DFT results

GaN, Fe-P pair (Fe_Ga–P_N), charge +1, spin 2, about C3v symmetry, nucleus: Ga with 4 N at 1.92 to 1.98 Å, 2.91 Å from the atom with the most spin, mean of 3 alike
functional: HSE06
remark: may be spin-contaminated
nuclear quadrupole coupling constant (NQCC) of gallium-69: 15.8 MHz
η: 0.71
integrated spin magnetization in the atom's Voronoi volume: 0.003 electrons
local s-channel spin population (PAW-sphere projection): 0.001 electrons
d contribution to the site's PAW-sphere spin magnetisation: 0.002 electrons

beta-Ga2O3 (C2/m), F on O's site next to Zn on Ga's site, charge +1, spin 1/2, on the Ga site with 4 O at a mean 1.84 Å and the O site with 3 Ga at a mean 1.91 Å, about C1 symmetry, nucleus: Ga with 4 O at 1.82 to 1.88 Å, 3.21 Å from the atom with the most spin
functional: PBEsol on HSE06 geometries
nuclear quadrupole coupling constant (NQCC) of gallium-69: 19.7 MHz
integrated spin magnetization in the atom's Voronoi volume: -0.002 electrons